surface reaction CH₃CH₂OH_ads → CH₂CH₂OH_ads + H_ads on Ru(0001) with 9.8 × 10¹⁴ cm⁻² of preadsorbed O, supercell area of 1.02 nm²; r2SCAN+rVV10//rev-vdW-DF2 (remark: the same calculation in rev-vdW-DF2 missed its lab check on clean surfaces' barriers; any barrier to entering the layer is left out); apparent activation barrier, referenced to the gas-phase reactant: -0.47 eV
clean Mo(110) surface, Si atom (in C4H11NSi; bonded to 2 H and N, and to 3 Mo of the surface) of reacted SiH3(NEt2) (split into C4H11NSi (on Mo) and 2 × H (on Mo)), 0.89 nm⁻² coverage; r2SCAN ΔSCF on r2SCAN+rVV10 geometries (remark: not checked against measurements; other products may be lower); core-level Si 2p3/2 binding-energy shift (relative to Si bonded to 3 H and N in gaseous SiH3(NEt2), after adding the adsorbate-free surface's work function): -1.82 eV; initial-state part of the Si 2p3/2 shift (relative to Si bonded to 3 H and N in gaseous SiH3(NEt2), after adding the adsorbate-free surface's work function): 1.36 eV; final-state (screening) part of the Si 2p3/2 shift (relative to Si bonded to 3 H and N in gaseous SiH3(NEt2), after adding the adsorbate-free surface's work function): -3.18 eV
a 2-atom Ta cluster on bare β-Si3N4(0001), lowest form found, unreacted with the surface; r2SCAN+rVV10 (remark: this method missed its lab check; the surface is metastable, as it has a lower form; the flat form isn't level); E_f/atom, referenced to the bulk metal: 0.66 eV; E_b = (E_slab + n E_atom − E_cluster/slab)/n: 7.64 eV
rhombohedral YOF [R3̄m, #166], rhenium-on-yttrium substitution (Re_{Y}), optimal growth conditions for doping, Re at 0 eV and Y at -6.21 eV on a chemical-potential scale where the pure elements are 0; r2SCAN with HSE06 band edges (remark: an unsure finite-size correction; not checked against measurements); defect formation energy ΔH_D,q (q = +4, E_F = E_V): -6.76 eV; defect formation energy ΔH_D,q (q = -4, E_F = E_V): 25.27 eV
the gas-phase ligand exchange VCl4 + SiH2Cl2 → VHCl3 + SiHCl3; ωB97M-V//ωB97X-D3(BJ) (remark: not checked against measurements); enthalpy change of the reaction at 298 K: 25.5 kJ mol⁻¹; ΔG_r at 1 bar and 100 °C: 16.7 kJ mol⁻¹; ΔG_r at 1 bar and 200 °C: 14.2 kJ mol⁻¹; ΔG_r at 1 bar and 300 °C: 11.6 kJ mol⁻¹; ΔG_r at 1 bar and 400 °C: 9.0 kJ mol⁻¹
HfO2 [Pca21], Ti on Hf's site next to interstitial H, charge 0, spin 1/2, about C1 symmetry, nucleus: Ti with 7 O at 2.08 to 2.34 Å and 1 H at 2.30 Å, part of the defect and with the most spin; HSE (remark: not checked against measurements; the electron may be partly the host's own); C_Q(⁴⁷Ti): 56.3 MHz; asymmetry parameter of the electric-field-gradient (EFG) tensor: 0.56
sphalerite-type AlN with As on 8.33% of the anion positions, fully relaxed Al₄₈N₄₄As₄ supercell; HSE06 on r2SCAN+rVV10 geometries (remark: this method missed its lab check); computed energy gap (counting any defect levels): 1.96 eV
H_i in a-In-Ta-O (In:Ta = 5:1), site-averaged value; HSE06 (relaxed in HSE06) + transition-state theory with r2SCAN prefactors (remark: a learned potential made the glass; not checked against measurements; in r2SCAN it would probably ionise first at most sites); common logarithm of the jump frequency in s⁻¹ for the lowest-barrier H migration step among metal cations, charge state -1, at 100 °C: 0.1; common logarithm of the jump frequency in s⁻¹ for the lowest-barrier H migration step among metal cations, charge state -1, at 250 °C: 3.9; common logarithm of the jump frequency in s⁻¹ for the lowest-barrier H migration step among metal cations, charge state -1, at 400 °C: 6.0
Be-doped InAlP₂ (P-4m2, 3.12% of Al sites substituted, 3.4×10²⁰ cm⁻³), ordered alloy, periodically repeated neutral dopants, lattice constants fixed at the undoped r2SCAN values, no SOC; LAK on r2SCAN geometries (remark: not checked against measurements); E_VBM − E_F of the pure host at equal hole concentration with a homogeneous compensating background charge: 0.141 eV
amorphous indium-gallium oxide (1:5 In:Ga), Ga atom (with a share of the trapped electrons; neighbours O at 1.87, 1.91 and 1.94 Å; nearest metal Ga at 2.47 Å; 1.45 Å from the defect) at an O vacancy (charge 0; the missing O was bonded to 3 Ga; nearest metals Ga at 1.4 Å, Ga at 1.7 Å, Ga at 2.1 Å, Ga at 3.1 Å and Ga at 3.6 Å); r²SCAN (remark: a learned potential made the glass); s-electron gain inside the atomic sphere vs. the same atom with no defect: 0.12
Er/Ta co-substituted anatase TiO₂ with 1 Er and 1 Ta on the Ti sublattice per 16 f.u., space group P1, fully optimized lattice, most stable atomic arrangement found, axes referred to ideal anatase with a ≤ b; GGA-PBEsol (remark: the same calculation in PBEsol on the r2SCAN+rVV10 structure missed its lab check); electronic dielectric constant along a: 6.44; electronic dielectric constant ε_∞ along b: 6.45; cc component of the high-frequency dielectric tensor ε_∞: 5.91
electron-induced dipolar dissociation of gaseous WF₅(SH) into WF₅⁺ and SH⁻; CCSD(T)//ωB97X-D3(BJ) (remark: not checked against measurements; some of this molecule's thresholds have a large triples correction); E_th (thermochemical, 0 K): 9.18 eV
cubic diamond (C), mercury substitutional (Hg_{C}), charge +1, spin 3/2, about Td symmetry, nucleus: C with 3 C at 1.49 Å and 1 Hg at 1.94 Å, with the most spin, mean of 4 alike; r2SCAN on HSE06 geometries (remark: in a test radical the isotropic part was over 25% off the all-electron value); ¹³C isotropic hyperfine parameter a_iso: 27.9 MHz; b(¹³C) (where A∥ = a + 2b): 17.2 MHz
amorphous 3:1:1 indium-gallium-zinc oxide, O atom (bonded to 1 In and 2 Zn at 1.96 to 2.01 Å), defect-free, melt-quenched sample 7; LAK on r2SCAN geometries (remark: such values missed their lab check; a learned potential made the glass); ¹⁷O NMR quadrupolar coupling parameter C_Q: 5.07 MHz
amorphous 2:1:2 indium-gallium-zinc oxide, O atom (bonded to 2 Ga and 1 Zn at 1.81 to 1.98 Å), defect-free, melt-quenched sample 5; r2SCAN with semicore states (remark: such values missed their lab check; a learned potential made the glass; the sign means little, as η is near 1); ¹⁷O NMR quadrupolar coupling parameter C_Q: -4.54 MHz
β phase of the c(4×4) reconstruction of clean AlAs(001), reaction HCl(g) → Cl* + H* (dissociative adsorption) at the two atoms of one dimer (bare As and bare As), block-centre dimer, cell 1.28 nm²; rev-vdW-DF2//r2SCAN+rVV10 (remark: not checked against measurements); E_ads before reaction (negative = bound): -0.18 eV; reaction energy ΔE_r with respect to the isolated reactants: 0.45 eV
decomposition of adsorbed CH₂CHCH to adsorbed CH₂CH and adsorbed CH on N/Ti-terminated TiN(100); rev-vdW-DF2 (remark: this method missed its lab check); activation energy from the adsorbed reactant: 1.62 eV
hydroxylated (010) surface of β-Ga₂O₃ with terminal and bridging OH densities of 5.8 and 5.8 nm⁻², respectively, reaction O-H* + WF6 → O-WF5* + HF (first ligand exchange), 1.37 nm² supercell; ωB97M-V//r2SCAN+rVV10 (remark: not checked against measurements); E_rxn (separated products vs. separated reactants): -0.56 eV; overall reaction energy at the best site found, separated reactants to separated products: -0.97 eV; product-complex energy relative to the separated reactants (products adsorbed, not yet desorbed): -0.95 eV; energy cost of desorbing the gaseous product from the surface: 0.39 eV
reaction Ti(CH3CH(CH3)O)4* → Ti(CH3CH(CH3)O)3(CH3C(CH3)O)* + H* on Si-terminated C54-TiSi2(111) precovered with 3.3 N(CH3)2 per nm², supercell area of 1.82 nm²; RPBE//rev-vdW-DF2 (remark: the reactant is unbound in this method, so this means little); activation energy from the adsorbed reactant: 1.75 eV
lone Ta atom adsorbed on Cu(111) with both in-plane lattice constants expanded by 1.5%; r2SCAN+rVV10 (remark: this method missed its lab check on metal adatoms); adsorption energy referenced to the isolated gas-phase atom (negative if bound): -4.116 eV
1L-WSe₂, one impact of a neutral 5 eV H atom, incident along the normal, aimed at a point 0.1 Å from the highest W atom, on a line that passes 1.84 Å from Se at the top and 1.87 Å from Se at the top, slab at 0 K, at the moment of the greatest force on the projectile; r2SCAN+rVV10 on r2SCAN geometries (remark: not checked against measurements; one trajectory, not a mean); potential energy referenced to the undisturbed surface and a distant projectile: 4.91 eV
Rh(CH2CHCHCH2)Cp adsorbed on Rh(111) precovered with 7.6 CO per nm², supercell area of 1.57 nm²; r2SCAN+rVV10//rev-vdW-DF2 (remark: the same calculation in rev-vdW-DF2 missed its lab check on clean surfaces; the slab's lower magnetic state isn't used); formation energy (against Rh(CH2CHCHCH2)Cp(g)): -3.16 eV; adsorption energy penalty vs. the clean surface (positive = weaker binding): 0.13 eV
amorphous indium-zinc oxide (1:5 In:Zn), O atom (bonded to 4 Zn; 3.76 Å from the defect) at interstitial H (charge +1; as a hydroxyl; nearest metals Zn at 2.3 Å, Zn at 2.4 Å, In at 2.5 Å, In at 2.7 Å and Zn at 2.9 Å); r²SCAN (remark: not checked against measurements; a learned potential made the glass; without the cell's charged background, about 0.2 eV higher per unit of positive charge; with the core hole its sign may differ); initial-state O 1s binding energy relative to the average for oxygen in the defect-free film: 0.20 eV; initial-state chemical shift of the O 1s XPS binding energy from the same atom's defect-free value: 0.03 eV
bare wurtzite ZnO(10-10), ordered monolayer of the alcohol C18H38O (R-OH → RO* + H*, R = octadecyl, H* on a surface anion); rev-vdW-DF2 (remark: this kind of calculation missed its lab check; at one density or more, protons moved, so the layer isn't quite the equation's product); surface density that minimises the energy per adsorbed molecule (2.98, 3.98 and 4.47 compared): 4.47 molecules/nm²